We ran PBEsol on a Ge dopant on an Al site (GeAl) in AlGaIn2O6 (space group P-6m2) (1 in 4) and found that its lattice constant a is 3.314 Å, its lattice constant c is 12.03 Å, its mean distance from the doped site to its 5 nearest neighbours is 1.883 Å and its change in volume per atom is 1.633 %.
When neutral antisite Hg on the Mg sublattice (HgMg) in ordered Hg0.5Mg0.5S (space group P3m1) (36-atom cell) is calculated with PBE, the mean outward shift of the defect site's first shell of neighbours is 0.105 Å and the largest shift of a host atom is 0.123 Å.